| Crystal | Case | Method | Remark | Change in spin moment of the ferromagnetic slab upon adsorption [μB per molecule] |
|---|---|---|---|---|
| bare Ni(111) | ordered monolayer of the thiol C11H24OS (R-SH → RS* + ½ H2, R = 11-hydroxyundecyl), 3.85 molecules per nm², 1 per cell | rev-vdW-DF2 | not checked against measurements; uncertain by about 0.2 μB | -0.3 |